{"formula": "Al₂CuPtRu₂", "sg": "Cmmm", "xc": "HSE06", "density of states within about 0.2 eV of the Fermi energy [states/eV per atom]": 0.480}
{"formula": "AlIn₃P₃Sb", "sg": "Pm", "case": "Bi_Sb center, 1 in 4", "xc": "BLYP+D3", "remark": "doubtful: it includes the strain energy of another functional's geometry", "ΔE_sub [eV]": 0.54}
{"formula": "Mg2Ge2PSb3", "sg": "C2", "xc": "HSE06", "density [g/cm^3]": 4.283, "average nearest-neighbor distance [angstrom]": 2.511, "a-axis length [angstrom]": 13.13, "unit cell dimension b [angstrom]": 6.304, "cell parameter along the c axis [angstrom]": 6.184, "cell angle beta (conventional cell) [deg]": 116.7}
{"formula": "SSe₃Tl₂Y₂", "sg": "P3m1", "case": "V_Y⁰ center (next to 6 Se), 32-atom cell", "xc": "PBEsol", "remark": "doubtful", "total spin moment per cell [μB]": 0.103, "largest local spin magnetic moment μ_spin [μB]": 0.015}